Simulation summary

formula; space group; theory; formation enthalpy [eV atom⁻¹]
SrNiCl6; R-3m; LDA; -1.4
ordered SrGa1.5Al0.5; P-6m2; r2SCAN+SOC; -0.5